Calculated properties

[LDA] 3-layer WS₂ slab with the stacking sequence AbA-BaB-AbA, stacking listed bottom to top, anions in uppercase (remark: not checked against measurements): V_2 − V_1 (mean electrostatic potential at each layer's atoms, layers numbered from the bottom) = 11.8 mV, V_3 − V_2 (mean electrostatic potential at each layer's atoms, layers numbered from the bottom) = -11.8 mV
[rev-vdW-DF2] a 3-layer stack of MoSe2 in AbA BcB CbC stacking, sites lettered from the bottom, anions in capitals (remark: not checked against measurements): V_2 − V_1 (mean electrostatic potential at each layer's atoms, layers numbered from the bottom) = -42.4 mV, V_3 − V_2 (mean electrostatic potential at each layer's atoms, layers numbered from the bottom) = -11.5 mV
[optB86b-vdW] 5-layer stack of MoS2 in AbA BcB CbC BcB CaC stacking, stacking listed bottom to top, anions in uppercase (remark: not checked against measurements): V_2 − V_1 (mean electrostatic potential at each layer's atoms, layers numbered from the bottom) = -50.2 mV, V_3 − V_2 (mean electrostatic potential at each layer's atoms, layers numbered from the bottom) = -1.4 mV, V_4 − V_3 (mean electrostatic potential at each layer's atoms, layers numbered from the bottom) = 0.0 mV, V_5 − V_4 (mean electrostatic potential at each layer's atoms, layers numbered from the bottom) = -64.9 mV
[rev-vdW-DF2 with spin-orbit coupling] 3-monolayer-thick InSe film stacked AbbA/BccB/CaaC from bottom to top, stacking listed bottom to top, anions in uppercase (remark: not checked against measurements): V_2 − V_1 (mean electrostatic potential at each layer's atoms, layers numbered from the bottom) = 10.2 mV, V_3 − V_2 (mean electrostatic potential at each layer's atoms, layers numbered from the bottom) = -26.5 mV
[HSE06 on r2SCAN+rVV10 geometries] 5-layer stack of WSe2 in AbA CaC AbA BcB CbC stacking, stacking listed bottom to top, anions in uppercase (remark: not checked against measurements): V_2 − V_1 (mean electrostatic potential at each layer's atoms, layers numbered from the bottom) = 51.0 mV, V_3 − V_2 (mean electrostatic potential at each layer's atoms, layers numbered from the bottom) = -44.7 mV, V_4 − V_3 (mean electrostatic potential at each layer's atoms, layers numbered from the bottom) = -45.4 mV, V_5 − V_4 (mean electrostatic potential at each layer's atoms, layers numbered from the bottom) = -8.2 mV
[LDA] a 5-layer stack of BN in Ab Ba Cb Bc Cb stacking, sites lettered from the bottom, anions in capitals (remark: not checked against measurements): V_2 − V_1 (mean electrostatic potential at each layer's atoms, layers numbered from the bottom) = 12.7 mV, V_3 − V_2 (mean electrostatic potential at each layer's atoms, layers numbered from the bottom) = -143.0 mV, V_4 − V_3 (mean electrostatic potential at each layer's atoms, layers numbered from the bottom) = -2.6 mV, V_5 − V_4 (mean electrostatic potential at each layer's atoms, layers numbered from the bottom) = -17.0 mV
[rev-vdW-DF2] a 5-layer stack of H-MoTe2 in AbA BcB CaC AbA BcB stacking, sites lettered from the bottom, anions in capitals (remark: not checked against measurements): V_2 − V_1 (mean electrostatic potential at each layer's atoms, layers numbered from the bottom) = -47.6 mV, V_3 − V_2 (mean electrostatic potential at each layer's atoms, layers numbered from the bottom) = -58.6 mV, V_4 − V_3 (mean electrostatic potential at each layer's atoms, layers numbered from the bottom) = -58.7 mV, V_5 − V_4 (mean electrostatic potential at each layer's atoms, layers numbered from the bottom) = -65.9 mV
[optB86b-vdW] stack of α-In2Se3 (fourfold side down), α-In2Se3 (fourfold side down) and α-In2Se3 (fourfold side up) (bottom to top) in AbBcA CaAbC BaCcB stacking, stacking listed bottom to top, anions in uppercase (remark: not checked against measurements; rough, as the gap is nearly or fully closed): V_2 − V_1 (mean electrostatic potential at each layer's atoms, layers numbered from the bottom) = -780.7 mV, V_3 − V_2 (mean electrostatic potential at each layer's atoms, layers numbered from the bottom) = 60.5 mV
[rev-vdW-DF2 with spin-orbit coupling] 5-layer stack of GaS in AbbA CaaC AbbA CaaC AbbA stacking, stacking listed bottom to top, anions in uppercase (remark: not checked against measurements): V_2 − V_1 (mean electrostatic potential at each layer's atoms, layers numbered from the bottom) = 22.6 mV, V_3 − V_2 (mean electrostatic potential at each layer's atoms, layers numbered from the bottom) = -16.1 mV, V_4 − V_3 (mean electrostatic potential at each layer's atoms, layers numbered from the bottom) = 16.1 mV, V_5 − V_4 (mean electrostatic potential at each layer's atoms, layers numbered from the bottom) = -22.6 mV
[rev-vdW-DF2] stack of α-In2Se3-type In2S3 (fourfold side up), α-In2Se3-type In2S3 (fourfold side up) and α-In2Se3-type In2S3 (fourfold side down) (bottom to top) in AcBbA BaCcB CaAbC stacking, stacking listed bottom to top, anions in uppercase (remark: not checked against measurements; rough, as the gap is nearly or fully closed): V_2 − V_1 (mean electrostatic potential at each layer's atoms, layers numbered from the bottom) = 1143.8 mV, V_3 − V_2 (mean electrostatic potential at each layer's atoms, layers numbered from the bottom) = -115.6 mV
[HSE06 on r2SCAN+rVV10 geometries] 3-layer stack of WSi2N4 in AbBcBbA CaAbAaC AbBcBbA stacking, stacking listed bottom to top, anions in uppercase (remark: not checked against measurements): V_2 − V_1 (mean electrostatic potential at each layer's atoms, layers numbered from the bottom) = -121.1 mV, V_3 − V_2 (mean electrostatic potential at each layer's atoms, layers numbered from the bottom) = 121.1 mV